With r²SCAN, we obtain for Ba2ScCrN4 in Pca21 a calculated density of 5.22 g/cm3, an energy relative to the most stable decomposition products of 242 meV per atom, a crystal binding energy relative to isolated atoms of 4.93 eV atom⁻¹ and an electronic density of states at the Fermi level N(EF) of 0.26 per eV per atom.
Calculations on Cu2Zr2O5 in P-1 with r²SCAN yield a calculated density of 4.86 g/cm3, an energy relative to the most stable decomposition products of 167 meV per atom and a crystal binding energy relative to isolated atoms of 6.21 eV atom⁻¹.
Calculations on CaSiAs2S6 in P1 with r²SCAN yield a calculated density of 2.66 g/cm3, an energy relative to the most stable decomposition products of 42 meV per atom and a crystal binding energy relative to isolated atoms of 3.80 eV atom⁻¹.
Calculations on Mn2SiO5 in C2/c with r2SCAN+U yield a ΔHf of -2.38 eV atom⁻¹.
Calculations on V4MnFe2 in I4/mmm with r²SCAN yield a cell volume per atom of 13.0 A^3/atom.
Calculations on MgMo2Se7 in P1 with r2SCAN+rVV10 yield a cell volume per atom of 23.1 A^3/atom.
Calculations on AuInTe2 in I-42d with r2SCAN+rVV10 yield a calculated density of 7.18 g/cm3, a crystal binding energy relative to isolated atoms of 3.11 eV atom⁻¹ and an electronic density of states at the Fermi level N(EF) of 0.004 per eV per atom.
Calculations on Ba3(BO3)Br3 in P-1 with r2SCAN+rVV10 yield a shear elastic modulus of 13 GPa and a Young's modulus (Y) of 35 GPa.
Calculations on YB3O6 in P-1 with r2SCAN+rVV10 yield a bulk modulus B of 134 GPa.
Calculations on CuSbTeSe in P3m1 with r2SCAN+rVV10 yield a bulk modulus B of 64 GPa.
With r2SCAN+rVV10, we obtain for FeCoRhSbAs4 in P63mc a calculated density of 7.29 g/cm3, an energy relative to the most stable decomposition products of 334 meV per atom, a crystal binding energy relative to isolated atoms of 3.88 eV atom⁻¹ and an electronic density of states at the Fermi level N(EF) of 0.46 per eV per atom.
Calculations on YGa3Ge in Pnma with r²SCAN yield a computed band gap of 0.00 eV.
Calculations on Na2CdZrO4 in P2/c with HSE yield a computed Eg^dir of 4.33 eV, a calculated density of 5.11 g/cm3 and an energy relative to the most stable decomposition products of 22 meV per atom.
With r²SCAN, we obtain for ZrNH in P-62m a relative energy of the ZrBeSi-type structure of 127 meV per atom.
Calculations on the K2TlBi2F10(100) surface in P21/c with r²SCAN yield a surface energy per unit area of 0.15 J/m2.
With r²SCAN, we obtain for Nb5Ge3 in I4/mcm a cell volume per atom of 16.7 A^3/atom.